bare copper(111), reaction [C2H3O2]* + Hf(OiPr)4 → OiPr* + [C2H3O2]Hf(OiPr)3* (Hf(OiPr)4 = tetraisopropoxohafnium) at a full inhibitor layer of acetic acid (bound by AcOH → C2H3O2* + ½ H2; 6.7 per nm²), less one molecule per cell,, simulation cell cross-section 1.48 nm² by r2SCAN+rVV10 (remark: an unconfirmed saddle) → Bader charge of the reacting Cu atom at the transition state 0.27 e, Bader charge of the reacting Hf atom at the transition state 2.72 e